DFT results

Task: estimate the r2SCAN result for tetragonal Sr$_{2}$MoWO$_{8}$ (I-4) (remark: doubtful: it includes the strain energy of another functional's geometry).
Answer: energy of mixing from SrMoO4 and SrWO4 in the I41/a structure 0.110 meV/atom